Simulation summary

La3Ni2Zn4 (space group C2/m) by DFT-r2SCAN => width of hyperbolic range 0.00 eV, mean interband ε2 from 800 to 2500 nm 46
Br9Cs3HgMn2 (space group R3m) by r2SCAN+U+rVV10 => electrons per atom (filled shells, Cs 5p) 6.0, band centre from the valence band top (filled shells, Cs 5p) -7.14 eV, electrons per atom (filled shells, Hg 5d) 10, band centre from the valence band top (filled shells, Hg 5d) -6.06 eV, electrons per atom (filled shells, Mn 3d) 5.2, band centre from the valence band top (filled shells, Mn 3d) -3.29 eV